Compound  Case  Theory  Remark  net per-cycle Ru growth at 100 °C [atoms/nm²]
two-step thermal ALD of Ru on Ru(10-15) with a Ru(ethylbenzene)(1,3-CHD) half-cycle followed by the HCOOH half-cycle  doses: 10 Pa for 2 s then 100 Pa for 10 s, with 5 s purges, PhEt: ethylbenzene, chd: 1,3-cyclohexadiene  a mean-field microkinetic model on RPBE//rev-vdW-DF2 (worse than guessing on published processes)  this model missed its lab check; every site acts as a step edge in the model; the precursor already loosens a ligand as it lands; the model has no sink for the precursor's carbon, so any that stays limits growth; no growth of Ru; that may be false, as this functional puts deposition too far uphill  0.086